Computed values

According to PBEsol + non-self-consistent spin-orbit coupling on rescaled r2SCAN geometries, an isolated [2$\bar{1}$$\bar{1}$0] wire in vacuum, 0.8 nm in diameter, of ruthenium (P6$_3$/mmc, No. 194) (periodic cell containing 10 atoms) (remark: functionals differ widely on its moments) has a density of states at the Fermi level of 1.54 states/(eV atom).

According to r2SCAN-D4//ωB97X-D3(BJ), the gas-phase dissociative electron attachment e⁻ + WF(OH) → W(OH)⁻ + F (remark: not checked against measurements; a ground state's spin is unsure) has a thermochemical threshold energy at 0 K of 5.34 eV.